Simulation summary

## Si substituting for Co at the coincidence interface of B20 CoSi(001) with two sheets of graphene, one antisite atom per 0.77 nm², matched at 4:15 surface cells, rotated by 15°, graphene strained by 0.8% and -3%
rev-vdW-DF2 results
remark: not checked against measurements; an idealized interface, with no sites tried inside the graphene; the interface was relaxed in a higher electronic state
E$_{seg}$,min (from a substitutional site in bulk CoSi, negative if bound): -2.46 eV

## Co substituting for Si at the coincidence interface of B20 CoSi(001) with Ta-terminated WC-type TaN(0001), substituting for Si 1.0 Å from the interface plane, one antisite atom per 1.54 nm², matched at 8:21 surface cells, rotated by 0°, TaN strained by -0.5% and -1.5%
r2SCAN results
remark: not checked against measurements; an idealized interface, with no sites tried inside the TaN; the host has moments that may be an artifact; the interface was relaxed in a higher electronic state
E$_{seg}$ relative to a substitutional site in bulk CoSi (negative if bound): -0.98 eV

## Sb substituting for Si at the coincidence interface of B20 CoSi(001) with O-terminated α-quartz SiO2(0001), substituting for Si 1.2 Å from the interface plane, one solute atom per 1.54 nm², matched at 8:7 surface cells, rotated by 0°, SiO2 strained by 2.9% and 1.8%
r2SCAN results
remark: not checked against measurements; an idealized interface, with no sites tried inside the SiO2; the partner has distorted; the host has moments that may be an artifact; the interface was relaxed in a higher electronic state
E$_{seg}$ relative to a substitutional site in bulk CoSi (negative if bound): -2.38 eV

## C substituting for Si at the coincidence interface of B20 CoSi(001) with N-terminated TiN(111), substituting for Si 0.3 Å from the interface plane, one solute atom per 1.15 nm², matched at 6:15 surface cells, rotated by 0°, TiN strained by 1.5% and -2.4%
r2SCAN results
remark: not checked against measurements; an idealized interface, with no sites tried inside the TiN; may not be fully relaxed; the host has moments that may be an artifact; the interface was relaxed in a higher electronic state; the solute relaxes over 1 Å off that site
E$_{seg}$ relative to a substitutional site in bulk CoSi (negative if bound): -1.56 eV